Calculated properties

Mg₃Y₃CuZnGa [P3], neutral Y self-interstitial, 27-site supercell | DFT-PBEsol | average DOS within approximately ±0.4 eV of the Fermi level 0.673 states/eV per atom
BeCd2O3 [Cmc21] | DFT-PBEsol (remark: without LO-TO splitting) | highest optical phonon frequency at Γ 737 cm^-1
Pb₂CdSe₂Te [P-3m1], neutral antisite Cd on the Pb sublattice, 24-site supercell | HSE12 | calculated largest eigenvalue gap in the neighborhood of the Fermi level 0.948 eV | calculated energy gap between occupied and unoccupied states 0.948 eV
VOF [P41212] | PBEsol+DMFT | largest long-lived d-shell local moment in the paramagnetic state 1.973 μB | maximum short-time (τ = 0) d-shell moment 2.151 μB
Ti₂Ni₃ [C2/m] | DFT-PBEsol | volume 12.3 Å3/atom
TaMoO₄ [I4₁md] | DFT-r2SCAN | volume 11.4 Å3/atom
VW₃N₄ [Pmm2], neutral C interstitial defect, 32-atom supercell, elemental reference states | DFT-PBEsol | defect formation enthalpy ΔHf 3.95 eV
BaSr₄O₅ [C2/m], Se atom occupying an O lattice site (next to 2 Ba and 4 Sr), dopant: Se, 4% | DFT-HSE06 | cell length a 12.38 Å | lattice parameter b 3.734 Å | c-axis length 9.178 Å | ⟨d⟩ from the doped site to its 6 NNs 2.896 Å | volume change per atom 3.006 %
TaNb₂Mo₃(010) surface [Amm2], film 9.6 angstroms in thickness | r2SCAN+SOC | average DOS within approximately ±0.2 eV of the Fermi level 0.971 states/eV per atom
Al [R-3m] | HISS | average DOS within approximately ±0.2 eV of the Fermi level 0.347 states/eV per atom | average vF 14.33 10⁵ m/s
Hf₂MoRu(110) surface [P4/mmm], film 11.4 angstroms in thickness | mBEEF (remark: doubtful: it includes the strain energy of another functional's geometry) | surface energy γ 2.40 J/m²
GaO [Immm], (010) surface, 7.9 Å film | DFT-r2SCAN | calculated band gap Eg 2.63 eV
Rh₂CoSn [I4/mmm] | MS1 | average DOS within approximately ±0.2 eV of the Fermi level 0.421 states/eV per atom | average vF 6.152 10⁵ m/s | spin polarization near EF 12.32 % | maximum local spin moment 2.004 μB
FeBi₂SnO₆(010) surface [P2₁/c], film 6.0 angstroms in thickness | HSE12s | magnetization M 0.40 Bohr magnetons per atom
Y₆RuSb₂(10-10) surface [P-62m], film 14.1 angstroms in thickness | DFT-HSE06 | work function Φ 2.94 eV
SrCu₄As₂ [P4₂/mnm], neutral As self-interstitial, 28-atom supercell, elemental reference states | DFT-r2SCAN | defect formation enthalpy ΔHf 2.15 eV
TiW₂(001) surface [I4/mmm], film 9.5 angstroms in thickness | DFT-r2SCAN | average DOS within approximately ±0.2 eV of the Fermi level 1.501 states/eV per atom
Ta₂MoCrN₄ [P-6m2] | DFT-PBEsol | E_form -0.82 eV per atom
Ta₂RuAl₃ [P6₃/mmc] | DFT-r2SCAN | E_form -0.50 eV per atom
NbRuN [P4/nmm] | DFT-r2SCAN | volume 12.0 Å3/atom
In₁₁SnSe₁₂ [Cm] | DFT-HSE06 | average DOS within approximately ±0.4 eV of the Fermi level 0.142 states/eV per atom
CaPt₃P [Pm], neutral Ca vacancy, 30-site supercell | r2SCAN+SOC | average DOS within approximately ±0.4 eV of the Fermi level 0.398 states/eV per atom
Au₁₃Cu₂ [P-1], Zn atom occupying an Au lattice site (site 6 of 7), 1 of 26 replaced | DFT-r2SCAN | average DOS within approximately ±0.4 eV of the Fermi level 0.269 states/eV per atom
BaMgPdAl [R3m] | DFT-PBEsol | K0 39 GPa
PdAu₄Al [Amm2], Ag atom occupying a Pd lattice site, 1 of 6 replaced | DFT-PBEsol | average DOS within approximately ±0.4 eV of the Fermi level 0.337 states/eV per atom
TiTa(100) surface [P4/nmm], film 8.2 angstroms in thickness | DFT-HSE06 (remark: doubtful: it includes the strain energy of another functional's geometry) | surface energy γ 2.01 J/m²
WMoCuAl₉ [P312] | mBEEF | average DOS within approximately ±0.4 eV of the Fermi level 0.453 states/eV per atom
ferroelectric LiTaO3 [R3c], Pb substituting for Ta, 1 in 8 | DFT-PBEsol | M_tot per cell 1 μB | maximum local spin moment 0.106 μB
FeCo3Pd2 [P3m1], (11-20) surface, 5.2 Å film | DFT-HSE06 | average DOS within approximately ±0.2 eV of the Fermi level 0.301 states/eV per atom | spin polarization near EF 8.67 % | maximum local spin moment 3.321 μB
NiCu2Al [I-4m2], (100) surface, 3.6 Å film | DFT (LDA) | average DOS within approximately ±0.2 eV of the Fermi level 0.531 states/eV per atom
MgLaCu₂Si₂ [C2/m], neutral La vacancy, 24-site supercell | MS-PBEl | average DOS within approximately ±0.4 eV of the Fermi level 0.361 states/eV per atom
Hf₂MnO₃ [P-62c] | PET-OMat-S (machine-learned potential) | K0 179 GPa